Calculated properties

transition-state theory on HSE06-D3(BJ)//r2SCAN+rVV10 predicts that the reaction C2H5* + H2 → C2H6 + H* at a full inhibitor layer of iodoethane (bound by EtI + H* → C2H5* + HI; 4.5 per nm²) on amorphous Al₂O₃ with 7.2 OH/nm² (surface cell area 1.11 nm², p = 10 Pa) (remark: r2SCAN+rVV10 missed its lab check on layers' densities and losses; one patch of a glass that a learned potential made; the slab has a lower form; with estimated vibrations) has a log10 of net reaction events per site per second at 150 °C, disregarding competing reactions of -42.6, a log10 of net reaction events per site per second at 250 °C, disregarding competing reactions of -34.1, a log10 of net reaction events per site per second at 350 °C, disregarding competing reactions of -28.3 and a log10 of net reaction events per site per second at 450 °C, disregarding competing reactions of -24.2.